We ran DD-RSH-CAM on IrTeBr (P3m1) and found that its computed direct band gap is 2.337 eV.
We ran AM05 on Cs$_3$NaNb$_4$O$_{12}$ (cesium sodium niobium oxide) (No. 229) and found that its computed direct band gap is 1.436 eV.
When LuAlH6 (R-3m) (at 4 GPa) is calculated with HSE06 hybrid DFT, the computed direct band gap is 3.846 eV and the hole effective mass m$_h$* harmonically averaged over directions is 0.430 m_0.
We ran GW (G0W0 from r2SCAN) on SnTeS4 (P2/m) (+4.5% shear strain between [100] and [010]) and found that its computed direct band gap is 1.805 eV.